First-principles data

With r2SCAN, we obtain for monoclinic Ca₃NiPd (P2₁/m) a Re(ε) at 633 nm of -7.5 and an imaginary part of the dielectric function at 633 nm of 12.